Task: estimate the r2SCAN+rVV10 result for the etch step (*Ge)(*GeH)2Ge• + C2F6(g) → (*Ge)(*GeH)2GeF + CF3(CF2)(g) (the dangling bond taking F from C2F6) on Ge(110) surface with each topmost Ge atom bonded to one H atom (simulation box with 1.36 nm² in-plane area).
Answer: Ge-F distance at the transition state (a bond that the reaction forms) 2.12 Å, scissile F–C bond length in the transition structure 1.76 angstrom and lower bound on the magnitude of the TS imaginary frequency 605 1/cm